We ran HSE06 on an O vacancy with added 2 F near the interface of amorphous SiO2 on amorphous InGaZnO4 (2.2 Å into the amorphous InGaZnO4 from interface 2) (remark: one site in one model; shallow levels aren't counted) and found that its Fermi-level-independent charge state in the band gap of amorphous InGaZnO4 is 0.00 e.